Q: What does PBEsol give for Hf3Zr2O10 (R-3m)?
A: The a-axis lattice constant is 3.563 Å, the c is 43.64 Å, the density is 9.115 g/cm3, the average nearest-neighbor distance is 2.173 Å, the min. O–1NN distance is 2.163 Å and the maximum first-shell O–neighbour separation r$_{max}$ is 2.202 Å.